Simulation summary

formula  case  theory  remark  core-level In 3d binding-energy shift (relative to its element's mean in the defect-free film) [eV]
amorphous indium gallium zinc oxide with an atomic ratio of In:Ga:Zn = 1:1:2  In atom (neighbours O at 2.09, 2.10, 2.12, 2.18 and 2.21 Å; nearest metal Zn at 3.20 Å; 3.52 Å from the defect) at an O vacancy (charge +2; the missing O was bonded to 1 In, 1 Ga and 2 Zn; nearest metals Zn at 2.4 Å, Zn at 2.4 Å, Ga at 2.6 Å, Zn at 3.3 Å and Ga at 3.4 Å)  r2SCAN ΔSCF  not checked against measurements; a learned potential made the glass; includes a lasting rearrangement of the glass; without the cell's charged background, about 0.2 eV higher per unit of positive charge  -0.47
non-crystalline In-Ga oxide of metal composition In:Ga = 2:1  In atom (neighbours O at 2.09, 2.10, 2.17 and 2.26 Å; H at 1.77 Å; nearest metal In at 3.24 Å; 1.77 Å from the defect) at an O vacancy holding one H (charge +1; as H on metal; the missing O was bonded to 2 In and 1 Ga; nearest metals In at 1.9 Å, In at 2.1 Å, Ga at 2.6 Å, Ga at 3.1 Å and Ga at 3.3 Å)  r2SCAN ΔSCF  not checked against measurements; a learned potential made the glass; without the cell's charged background, about 0.2 eV higher per unit of positive charge  0.08